First-principles data

Calculations on CdZrF6 [Cmme] with DFT (r2SCAN) yield a hole effective mass (harmonic mean over directions) of 2.413 m0 and a median photon energy hν for optical transitions of 11.39 eV.
With HSE06+D3, we obtain for CB4Cl6O [R3m, no. 160] (pressure: 1.5 GPa) (remark: doubtful) a hole effective mass (harmonic mean over directions) of 6.851 m0.